First-principles data

We ran PBEsol on HSE06 geometries on an antimony dopant on an yttrium site in C-type Y2O3 (charge +1, spin 1/2, on the Y site with 6 O at a mean 2.28 Å, about C3 symmetry, nucleus: Y with 6 O at 2.24 to 2.33 Å, 4.01 Å from the atom with the most spin, mean of 3 alike) (remark: this charge is never the stable one) and found that its ∫(ρ↑ − ρ↓) dV over the atom's Voronoi cell is 0.004 electrons. We ran rev-vdW-DF2 on r²SCAN+rVV10 geometries on the reaction Si-H + HBr → Si-Br + H2 of one molecule with one Si-H bond in Si40C44H60 model of a-SiC:H at 42 at% H (lowest identified by screening such bonds) (remark: barely checked against measurements; the glass is a bond-switching model; probably about 0.2 eV too low, to judge by coupled cluster on molecules) and found that its reaction barrier measured from the free molecule and the empty glass is 0.39 eV. When a C atom (bonded to 3 C and Ru) of intact adsorbed Ru(EtCp)2 on adsorbate-free Mo(110) (θ = 0.89 nm⁻²) is calculated with RPBE ΔSCF on r²SCAN+rVV10 geometries (remark: its lab check passed, but had no case like this; partly dissociated, with a bond stretched by over 18%), the C 1s core-level binding energy (CLBE, Fermi-level reference, aligned to one measured peak) is 284.79 eV. We ran ωB97X-D3(BJ) on the protolytic ligand exchange Zr(N(CH3)2)4 + CH3OH → Zr(N(CH3)2)3(CH3O) + HN(CH3)2 in the gas phase and found that its activation entropy ΔS‡ at 298 K and 1 bar for the singlet pathway from isolated reactants is -177.7 J/(mol K) and its ZPE correction to the singlet barrier height measured from the isolated reactants is 0.6 kJ mol⁻¹. We ran r²SCAN on an indium dopant on a titanium site in RuTi (No. 221) (chemical potentials bounded by the elemental phases or spontaneous vacancy formation, competing compounds not considered) (remark: not checked against measurements) and found that its defect formation energy of dissolved In, Ru-rich chemical potentials, bulk In reference is -0.42 eV and its defect formation energy of dissolved In, Ti-rich chemical potentials, bulk In reference is 1.27 eV. We ran DD-RSH-CAM on a tantalum dopant on an aluminum site in GaAlSb2 (No. 115) (ordered phase of the alloy) and found that its d_min(Ta–Sb), q = +1 is 2.71 Å, its magnitude of the Ta displacement from its lattice site for defect charge +1 is 0.04 Å, its d_min(Ta–Sb), q = 0 is 2.72 Å and its magnitude of the Ta displacement from its lattice site for defect charge 0 is 0.03 Å. When the gas-phase reaction HfCl3(OPh) → HfCl3 + OPh is calculated with a collision-limit estimate on ωB97M(2)//PBE0-D3(BJ) (remark: not checked against measurements), the upper-limit estimate of log10(k∞ / s⁻¹) at T = 200 °C is -30.2, the upper-limit estimate of log10(k∞ / s⁻¹) at T = 300 °C is -21.6 and the upper-limit estimate of log10(k∞ / s⁻¹) at T = 400 °C is -15.6. We ran LAK on r²SCAN geometries on an O atom (bonded to 1 In and 2 Ga; 2.90 Å from the defect) at an O vacancy (charge 0; the missing O was bonded to 1 In and 2 Ga; nearest metals Ga at 1.8 Å, In at 1.8 Å, Ga at 2.6 Å, Ga at 3.3 Å and Ga at 3.3 Å) in non-crystalline In–Ga–Zn oxide with [In]:[Ga]:[Zn] = 1:4:1 (remark: such values missed their lab check; a learned potential made the glass) and found that its nuclear quadrupole coupling constant C_Q of ¹⁷O is 4.81 MHz. When the band of the symmetric Mo-O stretch of O bonded to Mo and two Sn (one mode per cell) at the reacting site after the step MoO2Cl2 → MoO2Cl* + Cl* on bare rutile SnO2(110) (computational cell 1.3 nm² in area) is calculated with r²SCAN+rVV10 (remark: such values missed their lab check in r2SCAN+rVV10; the product may have lower forms), the ν̃_harm is 617 cm-1. When one impact of a neutral 50 eV Ar atom on fluorinated monoclinic HfO2(-111) at a coverage of 18.3 F nm⁻² (incident along the normal, aimed at a point 0.1 Å from the middle of the widest gap between the top atoms, on a line that passes 1.73 Å from F 1.0 Å above the top and 1.85 Å from F 0.3 Å above the top, slab at 0 K) is calculated with r²SCAN+rVV10 on r²SCAN geometries (remark: not checked against measurements; one trajectory, not a mean), the ΔE from the pre-impact slab and free projectile to the relaxed slab and everything that left it, at rest is 2.32 eV. When FE Hf0.5Zr0.5O2(111) (Pca2_1) between (111)-oriented rhodium plates with no voltage across them (6 cation planes thick, ordered alloy, fcc Rh strained to fit the film, abrupt single-domain model, polarization counted from cubic fluorite, with 1/2 O added and 1/2 H added for each outermost cation at its top interface, at the top electrode) is calculated with RPBE on r²SCAN+rVV10 geometries (remark: the same calculation in r2SCAN+rVV10 missed its lab check; includes any change in the interface's bonding), the change in electron barrier height on polarisation reversal (pointing away from the electrode minus towards it) is -0.25 eV. When the band of the twist of SiH2 bonded to two O (mixed with the bend of OH bonded to two Zn; one mode per cell) at the reacting site after the step O-H* + O-SiH2(NHtBu)* → (O)2SiH2* + tBuNH2 (earlier: SiH2(NHtBu)2 binds at O-H and loses NHtBu as tBuNH2) on amorphous InGaZnO4 surface with 6.9 OH groups per nm² (computational cell 1.2 nm² in area) is calculated with GGA-PBEsol (remark: not checked against measurements; one small patch, and a learned potential made the glass; the product may have lower forms), the per-cell infrared absorption intensity for light polarized normal to the surface is 0.3 km/mol.